- SrSnS2 (space group P2_1/m, monoclinic), (100) surface, 12.6 Å film: PBEsol surface energy 0.51 J/m^2
- CrRh2 (space group I4/mmm), (110) surface, 9.4 Å film: PBEsol surface energy 2.87 J/m^2
- Ca3PdCu (space group P2_1/m, monoclinic), (010) surface, 8.3 Å film: r²SCAN+SOC (remark: doubtful: it includes the strain energy of another functional's geometry) surface energy 0.77 J/m^2
- In2HfO5 (space group Cmcm), (001) surface, 10.7 Å film: r²SCAN+D3(BJ) surface energy 1.35 J/m^2
- Y3NiGa3Si2 (space group P-62m), (10-10) surface, 11.8 Å film: HSEsol (remark: doubtful: it includes the strain energy of another functional's geometry) surface energy 1.22 J/m^2
- SrHN (space group Cmcm, orthorhombic), (001) surface, 10.8 Å film: SevenNet-0 (machine-learned potential) surface energy 0.22 J/m^2
- Ga2AlP3 (space group C2, monoclinic), (100) surface, 11.6 Å film: LDA (remark: doubtful: it includes the strain energy of another functional's geometry) surface energy 1.06 J/m^2
- InAl4N2P3 (space group R3m), (11-20) surface, 3.6 Å film: r²SCAN surface energy 0.57 J/m^2
- Ga5PAs2Sb2 (space group Cm, monoclinic), (010) surface, 4.1 Å film: HSE06 surface energy 0.47 J/m^2
- CsBeF3 (space group P2_12_12_1, orthorhombic), (001) surface, 12.9 Å film: PET-MAD-S 1.6 (machine-learned potential) (remark: doubtful) surface energy 0.17 J/m^2
- CsAuSe3 (space group C2/c, monoclinic), (110) surface, 11.0 Å film: PBEsol surface energy 0.18 J/m^2
- CdCN2 (space group R-3m), (11-20) surface, 8.8 Å film: sX-LDA (remark: doubtful: it includes the strain energy of another functional's geometry) surface energy 0.66 J/m^2
- Ti5Ru3 (space group P4/mmm), (110) surface, 6.5 Å film: PBEsol surface energy 2.49 J/m^2
- Ni2Cu7 (space group P-31m, trigonal), (10-10) surface, 3.7 Å film: PET-OMat-S (machine-learned potential) surface energy 1.96 J/m^2
- SrGaN (space group P4/nmm, tetragonal), (100) surface, 3.8 Å film: WC (remark: doubtful: it includes the strain energy of another functional's geometry) surface energy 0.76 J/m^2
- ZrNbCAs (space group P-3m1, trigonal), (11-20) surface, 5.0 Å film: HSE12s (remark: doubtful: it includes the strain energy of another functional's geometry) surface energy 2.38 J/m^2
- Cs2TaBr6 (space group P-3m1, trigonal), (0001) surface, 6.3 Å film: PET-OMat-S (machine-learned potential) surface energy 0.01 J/m^2
- bismuth niobate (BiNbO4) (space group I4_1/a, tetragonal), (001) surface, 8.4 Å film: r²SCAN+rVV10 surface energy 0.83 J/m^2
- Ti2MoSb (space group P4/mmm), (110) surface, 7.2 Å film: PBEsol surface energy 1.46 J/m^2
- Al2BPAs2 (space group P3m1, trigonal), (11-20) surface, 9.4 Å film: HISS+SOC (remark: doubtful: it includes the strain energy of another functional's geometry) surface energy 0.52 J/m^2
- ZrCo2As2 (space group P4/nmm, tetragonal), (100) surface, 7.9 Å film: r²SCAN (remark: doubtful: it includes the strain energy of another functional's geometry) surface energy 1.12 J/m^2
- Cs2ZrCl4Br2 (space group C2/m), (001) surface, 12.2 Å film: TM (remark: doubtful: it includes the strain energy of another functional's geometry) surface energy 0.07 J/m^2
- CaZn (space group Pm-3m, cubic), (110) surface, 20.4 Å film: rev-vdW-DF2 (remark: doubtful: it includes the strain energy of another functional's geometry) surface energy 0.78 J/m^2
- Pd2Ag7 (space group P-31m), (10-10) surface, 8.5 Å film: HSE06 (remark: doubtful: it includes the strain energy of another functional's geometry) surface energy 1.07 J/m^2
- LaRu2P2 (space group I4/mmm, tetragonal), (101) surface, 3.8 Å film: vdW-DF-cx (remark: doubtful: it includes the strain energy of another functional's geometry) surface energy 2.04 J/m^2
- zinc blende boron phosphide, (110) surface, 19.2 Å film: LDA (remark: doubtful: it includes the strain energy of another functional's geometry) surface energy 2.35 J/m^2
- YFeCrSi2 (space group I-4m2, tetragonal), (100) surface, 5.8 Å film: WC (remark: doubtful: it includes the strain energy of another functional's geometry) surface energy 2.32 J/m^2
- MgCN2 (space group R-3m), (10-10) surface, 5.6 Å film: r²SCAN+rVV10 (remark: doubtful: the cells may differ in a second way, such as a distortion that only some of them made, so their differences needn't come from the stated change) surface energy 1.35 J/m^2
- La2Fe2O3S2 (space group I4/mmm, tetragonal), (100) surface, 5.9 Å film: SevenNet-0 (machine-learned potential) surface energy 0.87 J/m^2
- Ti4SiBi2 (space group I4/mcm), (101) surface, 11.1 Å film: HSE06 (remark: doubtful: it includes the strain energy of another functional's geometry) surface energy 1.43 J/m^2
- IrCo2NiGa4 (space group R-3m, rhombohedral), (10-10) surface, 3.6 Å film: r²SCAN surface energy 1.60 J/m^2
- HfSbTe (space group Immm, orthorhombic), (100) surface, 5.8 Å film: PBEsol surface energy 1.11 J/m^2